compound; symmetry; case; method; energy of H on one atom less that at its best other site, in the RPA [eV]; energy of CO on one atom less that at its best other site, in the RPA [eV]
(0001)-oriented CuRu surface; No. 166; sites: 2; the study of adsorption in the RPA (on RPBE's orbitals and structures); 0.69; -0.26
(010)-oriented GaPd4MgLi4 surface; No. 65; sites: 2; the study of adsorption in the RPA (on RPBE's orbitals and structures); -0.33; 0.23